At the rev-vdW-DF2//r2SCAN+rVV10 level, the etch step *MoCl + *Cl → MoCl2(g) (the Mo is an adatom, and takes Cl from the terrace) on Mo(110) with 3.6 Cl per nm² on its terrace (1.12 nm² cell) (remark: not checked against measurements) shows a reaction energy (to the adsorbed products, before desorption) of 0.13 eV and a reaction energy (to the adsorbed product in its lowest form found) of -0.23 eV.
According to PBEsol on HSE06 geometries, W incorporated on the Hf sublattice (W$_\text{Hf}$) in monoclinic hafnium dioxide in P2$_1$/c, monoclinic (charge -2, spin 1, about C1 symmetry, nucleus: Hf with 7 O at 2.04 to 2.32 Å, 2.87 Å from the atom with the most spin) (remark: this charge is never the stable one) has a net spin on the atom (in its Voronoi cell) of -0.023 electrons.
According to HSE06-D3//r2SCAN+rVV10, In(NMe2)3 adsorbed on bare β-Ga2O3(010) (coverage 0.73 per nm², intact) (remark: not checked against measurements; counts from the monomer, though the vapour can be largely dimers; the surface is metastable, as it has a lower form) has an adsorption energy (negative if bound) of -5.87 eV.
At the PBE0-D3(BJ)/SMD//B3LYP-D4 with no outer waters level, the aqueous conversion of [TiOF2(OH)2]²⁻ (distorted square pyramidal, singlet) to [TiF2(OH)4]²⁻ (octahedral, singlet) (balanced with H2O(l)) (remark: not checked against measurements) shows a standard Gibbs energy change at 25 °C of 23.0 kJ/mol.
According to transition-state theory on HSE06-D3(BJ)//r2SCAN+rVV10, the reaction [C2H3O2]* + Ru(EtCp)(NC4H4) → EtCp* + [C2H3O2]Ru(NC4H4) (Ru(EtCp)(NC4H4) = (ethylcyclopentadienyl)(pyrrolyl)ruthenium) at a full inhibitor layer of acetic acid (bound by AcOH + OH* → C2H3O2* + H2O; 3.4 per nm²) on amorphous SiO$_2$ with 4.1 OH/nm² (1.45 nm² supercell, gas pressure 10 Pa) (remark: not checked against measurements; a higher saddle may lie on the way; from a constrained structure, not a true saddle; one patch of a glass that a learned potential made; the by-product is still bonded; the slab has a lower form; with estimated vibrations) has a log10 of the net rate per site in s⁻¹, ignoring competing reactions (150 °C) of -28.8, a log10 of the net rate per site in s⁻¹, ignoring competing reactions (250 °C) of -23.4 and a log10 of the net rate per site in s⁻¹, ignoring competing reactions (350 °C) of -19.9.
At the CCSD(T)//ωB97X-D3(BJ) level, the gas-phase dissociative electron attachment e⁻ + MoO2Cl(OEt) → MoO2(OEt)⁻ + Cl (remark: not checked against measurements; some of this molecule's thresholds have a large triples correction) shows a thermochemical threshold energy at 0 K of 2.41 eV.
According to r2SCAN+rVV10//rev-vdW-DF2, (CH$_3$)$_3$CNH on Si-terminated TaSi$_2$(10-12) (remark: the same calculation in rev-vdW-DF2 missed its lab check) has a formation energy (against CH4(g), NH3(g) and H2(g)) of 1.33 eV.
According to DD-PBE0 on HSE06 geometries, Sn incorporated on the Si sublattice (Sn$_\text{Si}$) in beta-trisilicon tetranitride (-1 charge state, S = 1/2, symmetry close to Cs) (remark: this charge is never the stable one) has a net spin on all the N atoms of 0.54 electrons, a net spin on all the Si atoms of 0.05 electrons and a net spin on all the Sn atoms of 0.41 electrons.
According to PBEsol + Boltzmann transport with electron-phonon scattering, NaHg$_2$ in P6/mmm, hexagonal (remark: the same calculation in r2SCAN missed its lab check; the lattice has imaginary phonons at 295 K in one or more functionals; the phonons aren't converged) has a phonon-limited resistivity at 295 K (along a) of 17.9 μΩ cm, a phonon-limited resistivity at 295 K (along c) of 13.3 μΩ cm, a phonon-limited resistivity at 295 K (from the conductivity's mean over directions) of 16.0 μΩ cm and an electron mean free path at 295 K, as ρλ over the phonon-limited resistivity of 8.13 nm.
At the DD-r2SCAN level, a Si-vacancy complex (Si$_\text{C}$–V$_\text{C}$) in carbon (C) in Fd-3m, cubic (energetically preferred configuration in each charge state) shows a transition level above valence band (-1/-2) of 2.39 eV, a pressure coefficient of the transition level's height above the valence band (-1/-2) of 0 meV/GPa and a pressure coefficient of the transition level's depth below the conduction band (-1/-2) of 5 meV/GPa.
At the r2SCAN+rVV10 level, the reaction Si-O + NH3 → Si-NH2 + H-O of one molecule with one Si-O bond in SiOₓ (amorphous, x = 1.75, cell formula Si$_{40}$O$_{70}$) (in the final state, for one site chosen for a low-lying TS (bond length 1.63 Å, attacked Si neighbors: 4 O, leaving O neighbors: 2 Si, Si–O–Si angle: 137°)) (remark: the glass is a bond-switching model) shows a distance from the attacked Si to the leaving O of 2.90 Å, a distance from the attacked Si to the molecule's N of 1.72 Å, a distance from the molecule's N to the transferred H of 1.71 Å and a distance from the leaving O to the transferred H of 0.99 Å.
At the LDA on r2SCAN+rVV10 geometries level, an unsupported 6-cation-layer (001) slab cleaved from ferroelectric o-HfO$_2$ (Pca21) (polar axis [001], 1×2 slab with 2 OH⁻ added to the positively poled face and 2 H⁺ to the negatively poled face, 2 Hf replaced by Nd and 1 O removed per 52 Å² cell, Nd in the outermost cation layer of the negatively poled face) (remark: not checked against measurements) shows a solution energy (taking up hexagonal Nd2O3 and giving off monoclinic HfO2) of -0.655 eV per Nd.